With DFT-PBE, we obtain for hexagonal-diamond Ge (P63/mmc) (-0.75% biaxial strain in the (0001) plane) a strain energy of 1.236 meV per atom and a ⟨σ∥⟩ (tension positive) of -1.156 GPa. With MACE-MPA-0 (machine-learned potential), we obtain for orthorhombic KBiHf2O6 (potassium bismuth hafnium oxide) (Amm2, #38) (remark: without LO-TO splitting) a highest phonon wavenumber at q = 0 (without LO–TO splitting) of 751 cm-1. Calculations on trigonal IrCu2Ni intermetallic (P3m1, #156) with DFT-PBE yield a total magnetic moment per atom of 0.19 μB per atom. With DFT-HSE06, we obtain for a two-dimensional crystal of Ga1 S1 Sb1 Te2 (remark: doubtful) an electron affinity (EA) of 5.11 eV. With DFT-PBE, we obtain for rhombohedral ordered InP0.25As0.75 (R3m, #160) a softest optical mode frequency at q = 0 (negative if unstable) of 33.40 cm-1. Calculations on trigonal Ge2 Sc2 Te5 (P-3m1, #164) (-1.2% axial strain in the [0001] direction) with rev-vdW-DF2 yield an a of 4.179 Å, a lattice parameter c of 16.86 Å, a mass density of 5.687 g/cc, a mean NN distance of 2.913 Å, a shortest Te–neighbor distance in the first coordination shell of 2.842 Å and a distance from Te to its farthest first-shell neighbor of 3.060 Å. With DFT-PBEsol, we obtain for trigonal CsKHfF6 (cesium potassium hafnium fluoride) (P3m1, #156) an average volume per atom of 17.7 Å3/atom. Calculations on LiCu2 (P6/mmm) with DFT-PBEsol yield an average volume per atom of 12.2 Å3/atom. With SevenNet-0 (machine-learned potential), we obtain for cubic TiGe (titanium germanide) (F-43m, #216) (remark: without LO-TO splitting) a highest phonon wavenumber at q = 0 (without LO–TO splitting) of 260 cm-1. With DFT-PBEsol, we obtain for orthorhombic AuAg2CuIn12 intermetallic (Pmm2, #25) (under 1 GPa pressure) a calculated E_gap of 0.00 eV. Calculations on trigonal B1 C2 Hf2 Zr1 (P3m1, #156) (+2% axial strain in the [0001] direction) with DFT-PBE yield a mean transverse strain ε_trans of -0.488 %. Calculations on hexagonal CaGa2 intermetallic (P6/mmm, #191) with DFT-PBE yield an average volume per atom of 22.8 Å3/atom. Calculations on Cs2RbGaF6 (Fm-3m) with DFT-HSE06 yield a calculated E_gap of 8.03 eV. Calculations on monoclinic Br1 Ni3 P1 Sb2 (C2, #5) (+2.25% axial strain in the [100] direction) with DFT (LDA) yield a calculated E_gap of 0.00 eV. With HSE06@PBE, we obtain for InAlN2 (R-3m) (-0.5% biaxial strain in the (0001) plane) a calculated E_gap of 3.11 eV. Measurements on Al0.5In0.5N (alloy, wurtzite, P63mc) find an optical gap of 2.56 eV (film, sputtered on sapphire, degenerate n-type 10^20-10^21 cm-3, Burstein-Moss shifted). With DFT-PBE, we obtain for SbFeNi2O6 (R3) (+1% biaxial strain in the (0001) plane) an a of 5.160 Å, a lattice parameter c of 13.69 Å, a mass density of 6.169 g/cc, a mean NN distance of 1.979 Å, a shortest O–neighbor distance in the first coordination shell of 1.948 Å and a distance from O to its farthest first-shell neighbor of 2.203 Å.